Simulation summary

rev-vdW-DF2 run on atomic Ru adsorbate on the RuAl(100) surface with Al termination (remark: this method missed its lab check) finished: E_f vs. bulk Ru = 1.54 eV
DD-RSH-CAM run on zinc-blende CdS (space group F-43m, #216), Ru interstitial (remark: a lower state may be missing; this method missed its lab check on levels) finished: zero-phonon energy for electron capture at a centre of charge +2 = 1.36 eV, dFC (electron capture, initial charge state +2) = 0.47 eV, mean phonon energy ħω for electron capture at q = +2 = 29 meV, lower bound on the Huang–Rhys factor S for electron capture in charge state +2 = 16.2, configuration-coordinate crossing-point barrier for electron capture by the +2 charge state = 0.42 eV, emission maximum assuming radiative electron capture by a center of charge +2 = 0.89 eV
LDA run on Ce-doped Pca21 HfO2, 12.5% of cation sites, with (100)-layered dopants occupying adjacent cation planes in sequence, stress: 0, cell: Hf28Ce4O64, polarization reversal path: lowest found without constraints, formula units switched: 32 (remark: not checked against measurements) finished: switching barrier Eb = 54.7 meV per formula unit
ωB97X-D3(BJ) run on formation of BCl2 and CH3Cl from BCl3 and CH3 via gas-phase abstraction finished: ΔS of reaction at 1 bar and 298 K = 19.5 J/(mol K), ZPE correction to ΔH_rxn = 13.4 kJ/mol
LAK on r2SCAN geometries run on glassy InGaZnO4, Ga atom (bonded to 4 O at 1.79 to 1.89 Å), quenched sample no. 7, free of defects (remark: such values missed their lab check; a learned potential made the glass) finished: ⁷¹Ga NMR quadrupolar coupling parameter C_Q = -17.9 MHz
one-shot HSE06 on r2SCAN+rVV10 orbitals and geometries run on a free-standing (100) film of 8 cation layers cut from tetragonal (P42/nmc) ZrO2, indexed on a 3.6 × 3.6 × 5.2 Å cell, with 1 H2O taken up on each face per 37 Å² cell (remark: not checked against measurements) finished: relative energy of the parent bulk polymorph, referenced to bulk monoclinic P21/c = 96.6 meV per cation
r2SCAN run on amorphous Ga-Zn oxide (Ga:Zn = 5:1), Ga atom (neighbours O at 1.80, 1.83, 1.88 and 1.90 Å; nearest metal Ga at 3.06 Å; 4.47 Å from the defect) at an O vacancy (charge +1; the missing O was bonded to 3 Ga; nearest metals Ga at 1.7 Å, Ga at 1.7 Å, Ga at 1.9 Å, Ga at 3.2 Å and Zn at 3.3 Å) (remark: not checked against measurements; a learned potential made the glass; this method's Ga and In couplings were 30 to 70% too small in two measured radicals; the isotropic part lacks core polarization; this form is never the stable one in HSE06) finished: isotropic hyperfine parameter for ⁶⁹Ga = 193 MHz, principal ⁶⁹Ga hyperfine coupling constant of smallest magnitude = 185 MHz, ⁶⁹Ga hyperfine principal value (intermediate in magnitude) = 185 MHz, largest-magnitude ⁶⁹Ga A-tensor principal component = 208 MHz
r2SCAN+rVV10 run on As2Se3 (space group C2/m), Al on As's site, on the 4i site with 6 Se neighbours at a mean 2.68 Å finished: Bader charge on Al for defect charge state q = 0 = 2.25 e
RPBE//rev-vdW-DF2 run on CHCHCHCHCH(ads) → CHCHCHCH(ads) + CH(ads) on mixed-terminated (N/Ti) TiN(100) finished: forward activation barrier from the adsorbed reactant = 1.62 eV
optB88-vdW//r2SCAN+rVV10 run on w-CoO(0001) with a bridging OH density of 5.7 × 10¹⁴ cm⁻² (Co native oxide model), reaction [C5H7O2]* + Ru(tmm)(CO)3 → [C5H7O2]Ru(tmm)(CO)2* + CO (Ru(tmm)(CO)3 = tricarbonyl(trimethylenemethane)ruthenium) at a full inhibitor layer of acetylacetone (enol) (bound by Hacac + OH* → C5H7O2* + H2O; 2.8 per nm²), cell footprint 1.40 nm² (remark: not checked against measurements; from a constrained structure, not a true saddle; other bonds change too; this method nearly closes the oxide's gap) finished: apparent activation energy relative to the separated reactants = 3.87 eV, activation barrier relative to the adsorbed state = 4.62 eV
r2SCAN with a full core hole run on amorphous In-Ga-Zn oxide (In:Ga:Zn = 4:1:1), O atom (neighbours Zn at 2.01 Å (which has 4 O), In at 2.16 Å (6 O), In at 2.17 Å (7 O), In at 2.44 Å (6 O)), defect-free, quenched sample 4, 1 eV broadening, energy scale calibrated to ZnO's measured peak (remark: such values missed their lab check; a learned potential made the glass) finished: photon energy at which the O K-edge absorption cross section first reaches 0.25 Mb = 531.37 eV, absorption-weighted mean photon energy ⟨E⟩ at the O K edge from 528 to 548 eV = 538.44 eV, 1st peak energy in O K-XANES (of 3 peaks) = 533.2 eV, energy position of oxygen K-edge XANES peak 2 of 3 = 539.4 eV, energy of the 3rd of 3 absorption maxima at the oxygen K edge = 544.9 eV
HSE06 run on D022 Al3Nb, TiAl3 prototype, Pearson symbol tI8 (remark: not checked against measurements) finished: product of bulk resistivity and electron mean free path for current along a, with constant mean free path = 96.8 ×10⁻¹⁶ Ω m², resistivity–mean free path product for transport along c, constant-λ approximation = 91.9 ×10⁻¹⁶ Ω m², orientation-averaged ρ₀λ figure of merit in the constant-mean-free-path approximation = 95.1 ×10⁻¹⁶ Ω m²